DFT results

the gas-phase abstraction MoH2(EtCp)2 + H → MoH2(cyclo[C(CHCH3)CHCHCHCH])(EtCp) + H2 was studied in PBE0-D3(BJ)//ωB97X-D3(BJ) (remark: the same calculation in ωB97M-V missed its lab check on activation energies), where its activation enthalpy at 298 K (from separated reactants, doublet path) equals 10.9 kJ/mol.
the gas-phase oxidative addition CoCl2 + CH3OH → CoH(CH3O)Cl2 was studied in ωB97M-V//ωB97X-D3(BJ) (remark: this method missed its lab check on activation energies), where its activation enthalpy at 298 K (from separated reactants, doublet path) equals 266.2 kJ/mol.